DFT results

DFT (r2SCAN) gives Li7Nb12O24 (P-1) a formation energy of -2.60 eV atom⁻¹.
DFT (r2SCAN) predicts that Co2GaSn (Fm-3m) has a formation energy of 0.06 eV atom⁻¹.
r2SCAN+rVV10 predicts that the (001) surface of Sc4SbTe3 (I4/mmm) has a surface energy γ of 0.56 J/m^2.
hybrid DFT (HSE06) gives Na2P2S6 (P2_1/m) a calculated smallest direct band-gap energy Eg,dir of 3.20 eV.